Compound; Symmetry; Case; Functional; Remark; Result
combined attack of HF(aq) and H3O⁺(aq) that cleaves the Si–N bond in silicon nitride modeled as the cluster Si(NH2)2(OH)-N(SiH3)2; -; extra explicit H2O: 3, etchant: 1 mol/L, preassociated, mechanism: associative; ωB97M-V/SMD//B3LYP-D4; this method missed its lab check; "Gibbs free energy of the third intermediate (adduct) relative to the separated reactants at 25 °C -102.1 kJ mol⁻¹; Gibbs free energy of the fourth intermediate (adduct) relative to the separated reactants at 25 °C -89.5 kJ mol⁻¹; ΔG‡ of TS5 measured from the separated reactants (2 H transfers, 25 °C) -58.5 kJ mol⁻¹; Gibbs energy change from the separated reactants to the fifth intermediate (adduct) at 25 °C -105.6 kJ mol⁻¹; Gibbs energy ΔG of transition state 6 (silicon–nitrogen bond cleavage) at 25 °C referenced to the reactants at infinite separation -88.8 kJ mol⁻¹; free energy of the product complex with respect to the isolated reactants at 25 °C -142.3 kJ mol⁻¹"
pristine α-Al2O3(0001); -; reaction H2 → H* + H* (dissociative adsorption), A = 1.37 nm² per surface cell; ωB97M-V//r2SCAN+rVV10; not checked against measurements; "energy of adsorption before reaction, with negative values for bound states -0.21 eV; energy of reaction, from isolated reactants to product -0.50 eV"
gas-phase dissociation c-C4H2F4 → C4HF4 (SMILES FC1(F)[C]=CC1(F)F) + H; -; parent molecule: 3,3,4,4-tetrafluorocyclobutene; PBE0-D3(BJ)//ωB97X-D3(BJ); not checked against measurements; bond dissociation energy (BDE) at 0 K 4.84 eV
Ru_i in a-SiOCN:H (11% H); -; total cell charge 0, mean over cells of the lowest-energy site; r2SCAN+rVV10 on r2SCAN geometries; "not checked against measurements; the glass is a bond-switching model"; "solution energy relative to bulk Ru 2.99 eV; solution energy relative to a free Ru atom -3.68 eV"
interstitial oxygen in amorphous gallium zinc oxide (Ga:Zn = 5:1); -; at a site where it relaxes in charge state 0 to a peroxide ion, with O–Ga bonds of 2.06 and 2.07 Å on one O and 1.93 and 2.06 Å on the other; r²SCAN; "a learned potential made the glass; not checked against measurements, and a related check on crystals missed; one site in one model"; (2-/0) defect level above the top of the valence band 0.71 eV
wurtzite-type AlN with magnesium substituted on 16.7% and silicon on 16.7% of the cation sites; -; (0001) epitaxial film, -2% biaxial strain, alloy modeled by one Al32Mg8Si8N48 SQS; r2SCAN+rVV10; not checked against measurements; "unit-cell parameter a 3.054 angstrom; unit-cell edge c 5.041 angstrom"
W(110) with 0.9 O per nm² on its terrace; -; etch step *WO2 + *O → WO3(g) (the W is an adatom, and takes O from the terrace), 1.13 nm² cell; r2SCAN+rVV10; -; Bader charge of the reacting O atom at the transition state -1.16 e
O vacancy near the amorphous HfO2/amorphous SiO2 interface; -; 0.3 Å into the amorphous HfO2 from interface 1, total charge +1, reaction: H in the O vacancy → the vacancy + H on a nearby anion; HISS; "one path at one site in one model; not checked against measurements"; Ea (forward) 2.32 eV
V_O in a-In-Ga-Zn-O (In:Ga:Zn = 3:1:1); -; -; r2SCAN + transition-state theory; "a learned potential made the glass; not checked against measurements"; sample-to-sample σ of the diffusion activation energy Ea(D), charge +2, temperature range 100–400 °C 0.26 eV
reaction RhO(cod)* → Rh(cod)* + O* on Rh(111); -; cod: 1,5-cyclooctadiene; rev-vdW-DF2; -; "length of the breaking Rh-O bond in the transition state 2.25 angstrom; magnitude of the imaginary vibrational wavenumber at the saddle point, slab kept rigid 52 cm-1; Q_ads^TS (Bader, net) -0.37 e; ZPE correction to the forward barrier -0.02 eV"
O vacancy near the interface of SiO2 on 4H-SiC, polar (0001)/(000-1) faces; -; 0.4 Å into the amorphous SiO2 from interface 2, the C face, (000-1), of 4H-SiC against SiO2, total charge +1, reaction: among the atoms of Si-H-C, a step that breaks C-H and forms C-Si and O-H; HSE06; "one path at one site in one model; the products have a lower arrangement; not checked against measurements"; reaction energy 1.27 eV
the gas-phase dissociative ionization e⁻ + CH2=CF → C2HF + H⁺ + 2 e⁻; -; parent molecule: 1-fluorovinyl radical; B2GP-PLYP-D3(BJ)//ωB97X-D3(BJ); not checked against measurements; 0 K thermochemical threshold energy 15.68 eV
the gas-phase dissociative electron attachment e⁻ + CH3C≡CH → C2H + CH3⁻; -; parent molecule: propyne; CCSD(T)//ωB97X-D3(BJ); not checked against measurements; 0 K thermochemical threshold energy 5.33 eV
InGaZnO4 (indium gallium zinc oxide); P2/m; H_i-V_Ga pair, Ga and Zn ordered in rows, charge -1, spin 1/2, about C1 symmetry, nucleus: Zn with 4 O at 1.91 to 2.00 Å, 2.3 Å from the atom with the most spin; DD-PBE0 on HSE06 geometries; this charge is never the stable one; "CQ(⁶⁷Zn) -14.4 MHz; ∫(ρ↑ − ρ↓) dV over the atom's Voronoi cell 0.018 electrons"
amorphous SiO2 surface with an OH density of 4.1 nm⁻²; -; reaction W(CO)6 → W(CO)5* + CO, 1.45 nm² surface unit cell, gas-phase pressure of 10 Pa; transition-state theory on ωB97M-V//r2SCAN+rVV10; "r2SCAN+rVV10 missed its lab check on sticking probabilities; one patch of a glass that a learned potential made; the slab has a lower form"; "Arrhenius activation energy of the surface reaction starting from the adsorbed state at 250 °C 1.19 eV; log10(k/s⁻¹) from the adsorbed state at 250 °C 1.8; log10 of the reverse rate constant in s⁻¹ at 250 °C 8.2; log10 of the reactive sticking coefficient at 250 °C -9.3"
antipolar orthorhombic (Pbca) HfO2 doped with 3.12 cat.% Be, charge-compensated by oxygen vacancies on 1.56% of the O sites; -; no applied stress, one SQS realization with cell contents Hf31BeO63; r2SCAN+rVV10; -; "mean qB(Be) 1.76 e; mean qB(Hf) 2.73 e; mean qB(O) -1.37 e"